| compound | symmetry | case | theory | valence band maximum below the vacuum level [eV] |
|---|---|---|---|---|
| Sc2InGa2N5 | C2/m | (010) surface plane, 9.0 Å thick film | r2SCAN meta-GGA | 4.39 |
| KVCl6 | F-43m | (110) surface plane, 6.8 Å thick film | HSE06 hybrid DFT | 8.02 |